Computed values

Calculations on a (10-10) film of PtTe2 (approximately 10 Å thick, with Se on the outermost Te sites) with PBE yield a density of states within about 0.2 eV of the Fermi level of 0.629 states/eV per atom. With rSCAN, we obtain for the (100) surface of LaCu2Si2 in I4/mmm (8.2 Å film) a density of states within about 0.2 eV of the Fermi level of 0.453 states/eV per atom. Calculations on the MoN (10-10) surface in P63/mmc (9.9 Å thin film) with r2SCAN+rVV10 yield a density of states within about 0.2 eV of the Fermi level of 0.476 states/eV per atom. With WC, we obtain for the pyrite PdSe2 (001) surface (12.4 Å thin film) (remark: doubtful) a density of states within about 0.2 eV of the Fermi level of 0.494 states/eV per atom. Calculations on the YInN2 (110) surface in P4/mmm (7.2 Å thin film) with r2SCAN (remark: doubtful) yield a density of states within about 0.2 eV of the Fermi level of 0.057 states/eV per atom. With PBEsol, we obtain for the hexagonal NbSi2 (0001) surface (6.6 Å thin film) a density of states within about 0.2 eV of the Fermi level of 0.889 states/eV per atom. With rev-vdW-DF2, we obtain for the FeNiB2 (010) surface in P21/m (9.1 Å thin film) (remark: doubtful) a density of states within about 0.2 eV of the Fermi level of 0.446 states/eV per atom. Calculations on the CsCl-type IrAl (110) surface (8.5 Å thin film) with r2SCAN yield a density of states within about 0.2 eV of the Fermi level of 0.378 states/eV per atom. Calculations on CrNi3 in P-6m2 with PBEsol yield a density of states within about 0.2 eV of the Fermi level of 1.496 states/eV per atom, a mean Fermi velocity of 2.242 10⁵ m/s, a spin polarisation near the Fermi level of -13.75 % and a largest spin moment on one atom of 0.293 μB. Calculations on the BaGa4Sn (11-20) surface in P3m1 (7.1 Å thin film) with LDA yield a density of states within about 0.2 eV of the Fermi level of 0.251 states/eV per atom. With LDA, we obtain for a (111) film of Sc3In (~8 Å thick) a density of states within about 0.2 eV of the Fermi level of 1.677 states/eV per atom. Calculations on the Ti4CN (100) surface in I-4m2 (6.2 Å thin film) with LDA yield a density of states within about 0.2 eV of the Fermi level of 0.761 states/eV per atom. Calculations on a (010) film of CoPtSi2 (around 12 Å in thickness, indices relative to the ordered structure's axes, outermost Pt exchanged for Ir) with r2SCAN yield a density of states within about 0.2 eV of the Fermi level of 0.291 states/eV per atom. With PBEsol, we obtain for TiPdSi2 in Pmc21 a density of states within about 0.2 eV of the Fermi level of 0.430 states/eV per atom. Calculations on PtCu3 in P2/m with LDA yield a density of states within about 0.2 eV of the Fermi level of 0.352 states/eV per atom. Calculations on the Si2CGe (11-20) surface in R3m (5.1 Å thin film) with r2SCAN yield a density of states within about 0.2 eV of the Fermi level of 0.270 states/eV per atom. Calculations on the Nb2Mo3 (100) surface in C2/m (19.6 Å thin film) with PBE yield a density of states within about 0.2 eV of the Fermi level of 0.652 states/eV per atom. Calculations on IrNiSi2 in Pmn21 with vdW-DF-C09 yield a density of states within about 0.2 eV of the Fermi level of 0.181 states/eV per atom. Calculations on rock-salt TiN in Fm-3m with r2SCAN yield a density of states within about 0.2 eV of the Fermi level of 0.407 states/eV per atom and a mean Fermi velocity of 7.318 10⁵ m/s. With rev-vdW-DF2, we obtain for the ordered In0.75Ga0.25Te (010) surface in P-1 (13.9 Å thin film) a density of states within about 0.2 eV of the Fermi level of 0.258 states/eV per atom. With SCC-DFTB (tight binding), we obtain for the 4H-Ag (0001) surface (4.7 Å thin film) a density of states within about 0.2 eV of the Fermi level of 0.349 states/eV per atom. With PBEsol, we obtain for the TiCoCuAl (110) surface in Pmm2 (8.7 Å thin film) a density of states within about 0.2 eV of the Fermi level of 1.005 states/eV per atom. With PBEsol, we obtain for the alpha-Ta2C (10-10) surface in P-3m1 (8.0 Å thin film) a density of states within about 0.2 eV of the Fermi level of 0.863 states/eV per atom. Calculations on Fe3Co in Pmma with LDA yield a density of states within about 0.2 eV of the Fermi level of 0.840 states/eV per atom, a spin polarisation near the Fermi level of 13.13 % and a largest spin moment on one atom of 2.552 μB.